Simulation summary

r2SCAN predicts that UHf4N6 (Cmcm) has a largest atomic moment of 1.79 μB, a magnetisation of 0.00 T, a size of the spin polarisation at Fermi level of 0.00 % and a lead of parallel spins over the best other order of -26 meV per magnetic atom.